First-principles data

LAK on r2SCAN geometries gives a Ga atom (bonded to 4 O; 3.71 Å from the defect) at an O vacancy (charge 0; the missing O was bonded to 3 Ga; nearest metals Ga at 1.3 Å, Ga at 1.8 Å, Ga at 2.9 Å, Zn at 3.4 Å and Ga at 3.5 Å) in a-Ga-Zn-O (cation ratio Ga:Zn = 2:1) (remark: such values missed their lab check; a learned potential made the glass; includes a lasting rearrangement of the glass) a quadrupole coupling C_Q of ⁷¹Ga of -16.1 MHz. r2SCAN gives a Ga atom (bonded to 5 O at 1.82 to 2.20 Å) in amorphous Ga-Zn oxide (Ga:Zn = 5:1) (defect-free, quenched sample 4) (remark: such values missed their lab check; a learned potential made the glass) a quadrupole coupling C_Q of ⁷¹Ga of 23.9 MHz and a field-gradient asymmetry η of 0.70. LAK on r2SCAN geometries gives a Ga atom (bonded to 4 O; 2.82 Å from the defect) at interstitial H (charge +1; as a hydroxyl; nearest metals Ga at 2.5 Å, In at 2.6 Å, Zn at 2.7 Å, In at 2.8 Å and Ga at 2.8 Å) in a-In–Ga–Zn–O with cation ratio In:Ga:Zn = 2:3:1 (remark: such values missed their lab check; a learned potential made the glass; the sign means little, as η is near 1) a quadrupole coupling C_Q of ⁷¹Ga of -21.5 MHz. HSE06 on r2SCAN geometries predicts that a Ga atom (bonded to 4 O; 2.57 Å from the defect) at interstitial H (charge -1; as a hydroxyl; nearest metals In at 2.4 Å, Zn at 2.4 Å, In at 2.5 Å, Ga at 2.6 Å and In at 3.1 Å) in a-In–Ga–Zn–O with cation ratio In:Ga:Zn = 3:2:1 (remark: such values missed their lab check; a learned potential made the glass; metals trap two of the electrons, and in HSE06 such forms are almost never as stable as charge +1) has a quadrupole coupling C_Q of ⁷¹Ga of 14.1 MHz. LAK on r2SCAN geometries predicts that a Ga atom (bonded to 4 O; 3.56 Å from the defect) at an O vacancy (charge +2; the missing O was bonded to 1 In and 2 Ga; nearest metals Ga at 1.7 Å, Ga at 2.3 Å, In at 2.5 Å, Ga at 3.0 Å and Ga at 3.2 Å) in a-In-Ga-O (cation ratio In:Ga = 1:5) (remark: such values missed their lab check; a learned potential made the glass; the sign means little, as η is near 1) has a quadrupole coupling C_Q of ⁷¹Ga of 7.1 MHz. r2SCAN gives a Ga atom (bonded to 4 O at 1.84 to 1.90 Å) in a-In-Ga-O (cation ratio In:Ga = 2:1) (defect-free, quenched sample 5) (remark: such values missed their lab check; a learned potential made the glass) a quadrupole coupling C_Q of ⁷¹Ga of 15.9 MHz and a field-gradient asymmetry η of 0.60. HSE06 on r2SCAN geometries predicts that a Ga atom (bonded to 4 O at 1.83 to 1.85 Å) in a-In-Ga-O (cation ratio In:Ga = 1:2) (defect-free, quenched sample 7) (remark: such values missed their lab check; a learned potential made the glass; the sign means little, as η is near 1) has a quadrupole coupling C_Q of ⁷¹Ga of -14.4 MHz. HSE06 on r2SCAN geometries predicts that a Ga atom (bonded to 5 O; 3.50 Å from the defect) at an O vacancy (charge 0; the missing O was bonded to 1 Ga and 3 Zn; nearest metals Zn at 1.6 Å, Zn at 1.6 Å, Zn at 1.9 Å, Ga at 2.2 Å and Ga at 3.2 Å) in a-Ga-Zn-O (cation ratio Ga:Zn = 1:1) (remark: such values missed their lab check; a learned potential made the glass) has a quadrupole coupling C_Q of ⁷¹Ga of -9.2 MHz. HSE06 on r2SCAN geometries predicts that a Ga atom (bonded to 5 O; to 6 O without the defect; 3.65 Å from the defect) at an O vacancy holding one H (charge +1; as H on metal; the missing O was bonded to 1 In, 2 Ga and 1 Zn; nearest metals Ga at 1.8 Å, In at 2.3 Å, Ga at 2.8 Å, Zn at 2.9 Å and Zn at 3.2 Å) in a-In–Ga–Zn–O with cation ratio In:Ga:Zn = 1:4:1 (remark: such values missed their lab check; a learned potential made the glass) has a quadrupole coupling C_Q of ⁷¹Ga of 19.8 MHz. r2SCAN predicts that a Ga atom (bonded to 5 O; 3.42 Å from the defect) at interstitial H (charge -1; as a hydroxyl; nearest metals Ga at 2.5 Å, Ga at 2.5 Å, Ga at 2.7 Å, Ga at 2.9 Å and Ga at 3.1 Å) in non-crystalline Ga2O3 (remark: such values missed their lab check; a learned potential made the glass; metals trap two of the electrons) has a quadrupole coupling C_Q of ⁷¹Ga of -14.8 MHz and a field-gradient asymmetry η of 0.52. HSE06 on r2SCAN geometries gives a Ga atom (with a share of the trapped electrons; neighbours O at 1.89, 1.95 and 1.95 Å; nearest metal In at 2.66 Å; 1.56 Å from the defect) at an O vacancy holding one H (charge -1; as H on metal; the missing O was bonded to 1 In, 1 Ga and 1 Zn; nearest metals Ga at 1.6 Å, In at 1.9 Å, Zn at 1.9 Å, Ga at 3.2 Å and In at 3.5 Å) in amorphous InGaZnO4 (cooled at 3 K/ps) (remark: such values missed their lab check; a learned potential made the glass; metals trap two of the electrons, and in HSE06 such forms are almost never as stable as charge +1; includes a lasting rearrangement of the glass) a quadrupole coupling C_Q of ⁷¹Ga of 34.8 MHz and a field-gradient asymmetry η of 0.11. LAK on r2SCAN geometries predicts that a Ga atom (bonded to 4 O; 3.85 Å from the defect) at an O vacancy with one H 3.0 Å away (charge -1; as H on metal; the missing O was bonded to 1 In and 2 Zn; the metals nearest to the vacant site are In at 1.5 Å, Zn at 1.7 Å, Zn at 2.6 Å, Ga at 3.1 Å and Zn at 3.1 Å) in amorphous In-Ga-Zn oxide (In:Ga:Zn = 1:1:4) (remark: such values missed their lab check; a learned potential made the glass; metals trap two of the electrons, and in HSE06 such forms are almost never as stable as charge +1) has a quadrupole coupling C_Q of ⁷¹Ga of 11.8 MHz. LAK on r2SCAN geometries gives a Ga atom (bonded to 4 O; 2.87 Å from the defect) at an O vacancy holding one H (charge -1; as H on metal; the missing O was bonded to 2 Ga and 1 Zn; nearest metals Ga at 1.6 Å, Zn at 1.7 Å, Ga at 1.9 Å, Ga at 2.9 Å and Zn at 3.4 Å) in a-In–Ga–Zn–O with cation ratio In:Ga:Zn = 1:3:2 (remark: such values missed their lab check; a learned potential made the glass; it may ionize in a larger cell; metals trap two of the electrons, and in HSE06 such forms are almost never as stable as charge +1) a quadrupole coupling C_Q of ⁷¹Ga of 22.3 MHz. LAK on r2SCAN geometries predicts that a Ga atom (bonded to 4 O; 2.17 Å from the defect) at an O vacancy (charge +2; the missing O was bonded to 1 Ga and 2 Zn; nearest metals Zn at 1.9 Å, Ga at 2.2 Å, Zn at 2.6 Å, Ga at 3.2 Å and Ga at 3.9 Å) in a-Ga-Zn-O (cation ratio Ga:Zn = 1:2) (remark: such values missed their lab check; a learned potential made the glass; includes a lasting rearrangement of the glass) has a quadrupole coupling C_Q of ⁷¹Ga of 22.0 MHz. LAK on r2SCAN geometries gives a Ga atom (bonded to 5 O; 3.96 Å from the defect) at interstitial H (charge -1; as a hydroxyl; nearest metals Ga at 2.4 Å, Ga at 2.6 Å, Ga at 2.6 Å, In at 2.7 Å and In at 3.4 Å) in amorphous In-Ga oxide (In:Ga = 1:1) (remark: such values missed their lab check; a learned potential made the glass; metals trap two of the electrons, and in HSE06 such forms are almost never as stable as charge +1) a quadrupole coupling C_Q of ⁷¹Ga of 15.8 MHz. r2SCAN gives a Ga atom (bonded to 4 O; 2.90 Å from the defect) at an O vacancy holding two H (charge 0; as two H on metals; the missing O was bonded to 2 In and 2 Zn; nearest metals In at 2.2 Å, In at 2.2 Å, Zn at 2.4 Å, Zn at 3.1 Å and Zn at 3.1 Å) in a-In–Ga–Zn–O with cation ratio In:Ga:Zn = 2:1:3 (remark: such values missed their lab check; a learned potential made the glass) a quadrupole coupling C_Q of ⁷¹Ga of 19.2 MHz and a field-gradient asymmetry η of 0.82.